We ran r2SCAN+rVV10 on the reaction SiH3CH3(g) → SiH2CH3* + H* (dissociative adsorption) at two top atoms that surface each other across a trough (bare Si and bare Si) on otherwise H-covered Si(110) (1.25 nm² cell) (remark: not checked against measurements) and found that its precursor-state adsorption energy before reaction (negative = bound) is -0.25 eV and its reaction energy relative to the separated reactants is -2.40 eV. We ran HSE06-D3(BJ)//r2SCAN+rVV10 on the etch step (*O)2SiF2 + HBr(g) → (*O)SiBrF2 + *OH (HBr breaking the Si-O back bond; once the site has reacted with 1 HF) on noncrystalline SiO<sub>2</sub> surface with 4.1 OH per 100 Å² (1.45 nm² slab cell, reaction at the Si with starting bonds of 1.57 and 1.58 Å to F and 1.60 and 1.61 Å to O, of which the 1.61 Å one is cleaved) (remark: not checked against measurements; one patch of a glass that a learned potential made; one site of one small amorphous model; the surface is metastable, as it has a lower form) and found that its adsorption energy of the pre-reaction complex (negative if exothermic) is -0.47 eV, its reaction energy from separated reactants to product is 0.01 eV and its energy change on forming the product from the separated reactants at the most favourable site identified is -0.06 eV.